First-principles data

We ran DFT-PBEsol on monoclinic BrSeTa (C2/m) and found that its electron-phonon-coupling-weighted log-average phonon energy is 5.0 meV, its clean-limit London penetration depth is 161 nm, its clean-limit coherence length is 128 nm, its spread of SC gap Δ(k) over the FS is 225 % and its twice the first moment of the Eliashberg function α²F(ω) is 58 meV².